{"compound": "interstitial O near the interface of SiO2 on Si(110)", "system": "0.3 Å into the Si from interface 1, bonded to 3 Si at charge +2, bonded to 2 Si at charge 0", "method": "HSE06", "remark": "one site in one model; shallow levels aren't counted", "q for all E_F within the Si band gap [e]": 0.00}
{"compound": "V_O near the Si4O5N2/Si(001) interface", "system": "1.3 Å into the amorphous Si4O5N2 from interface 2, at a site bonded to 2 Si", "method": "HSE06", "remark": "one site in one model; shallow levels aren't counted", "q for all E_F within the Si band gap [e]": 0.00}
{"compound": "Si DB (back bonds: 2 Si, 1 O) + F near the HfO2/Si(001) interface", "system": "0.6 Å into the Si from interface 2, the lower (001) face of Si against HfO2", "method": "HISS", "remark": "one site in one model; shallow levels aren't counted; a lower structure may be missing", "q for all E_F within the Si band gap [e]": 0.00}
{"compound": "Si dangling bond (backed by two Si and one O) with added F near the interface of La-doped HfO2/SiO2 on Si(001)", "system": "0.5 Å into the Si from interface 1, the upper (001) face of Si against SiO2", "method": "HSE06", "remark": "one site in one model; shallow levels aren't counted; a lower structure may be missing", "q for all E_F within the Si band gap [e]": 0.00}